Calculated properties

PBEsol+DMFT gives Nb2PdS4 (No. 12) a largest lasting moment of a d shell in the paramagnet of 0.128 μB, a largest instantaneous moment of a d shell of 1.671 μB and a mass enhancement of the quasiparticles of 1.138.
PBEsol+DMFT gives CoRu5Sn6 (No. 12) (-1.2% (001) biaxial strain) a largest lasting moment of a d shell in the paramagnet of 0.948 μB, a largest instantaneous moment of a d shell of 1.560 μB and a mass enhancement of the quasiparticles of 1.855.
PBEsol+DMFT predicts that PdOF3 (No. 12) (remark: doubtful: the run may have ended in a false, metastable or unconverged electronic or spin state) has a largest lasting moment of a d shell in the paramagnet of 1.707 μB and a largest instantaneous moment of a d shell of 1.785 μB.
PBEsol+DMFT gives delta′-dititanium nitride (No. 141) (-1.2% axial strain in the [001] direction) a largest lasting moment of a d shell in the paramagnet of 0.074 μB, a largest instantaneous moment of a d shell of 1.558 μB and a mass enhancement of the quasiparticles of 1.194.
PBEsol+DMFT predicts that MnIrCoSn (No. 216) (-2% axial strain in the [110] direction) has a largest lasting moment of a d shell in the paramagnet of 3.692 μB and a largest instantaneous moment of a d shell of 3.825 μB.
PBEsol+DMFT predicts that Ca2FeMoO6 (No. 225) has a largest lasting moment of a d shell in the paramagnet of 4.652 μB and a largest instantaneous moment of a d shell of 4.686 μB.
PBEsol+DMFT gives VTe2 (vanadium(IV) telluride) (No. 160) (pressure: 0.5 GPa) a largest lasting moment of a d shell in the paramagnet of 0.766 μB, a largest instantaneous moment of a d shell of 2.017 μB and a mass enhancement of the quasiparticles of 1.765.
PBEsol+DMFT predicts that NbMoGa6 (P4/mmm) (on the lattice of NbMoAl6) has a largest lasting moment of a d shell in the paramagnet of 0.564 μB, a largest instantaneous moment of a d shell of 1.808 μB and a mass enhancement of the quasiparticles of 1.673.
PBEsol+DMFT predicts that TiW2TaCo8 (No. 156) has a largest lasting moment of a d shell in the paramagnet of 0.401 μB, a largest instantaneous moment of a d shell of 1.612 μB and a mass enhancement of the quasiparticles of 1.451.
PBEsol+DMFT gives TiVS2 (No. 164) a largest lasting moment of a d shell in the paramagnet of 0.738 μB, a largest instantaneous moment of a d shell of 2.059 μB and a mass enhancement of the quasiparticles of 1.578.
PBEsol+DMFT gives Zr6FeCd5 (No. 71) (cell parameters taken from Zr6FeZn5) a largest lasting moment of a d shell in the paramagnet of 0.301 μB, a largest instantaneous moment of a d shell of 1.714 μB and a mass enhancement of the quasiparticles of 1.093.
PBEsol+DMFT predicts that Mn4Pd5 (No. 139) (cell parameters taken from Mn4Co5) has a largest lasting moment of a d shell in the paramagnet of 0.926 μB, a largest instantaneous moment of a d shell of 2.204 μB and a mass enhancement of the quasiparticles of 1.921.